First-principles data

Compound, Space group, System, Functional, Remark, Surface energy [J/m2]
cubic SnFe₃, No. 221, "(111) face, slab thickness = 6.5 Å", DFT-LDA, doubtful: it includes the strain energy of another functional's geometry, 1.7
tetragonal PtMo₄Ta₅, No. 123, "(110) face, slab thickness = 4.6 Å", DFT (PBEsol), -, 2.8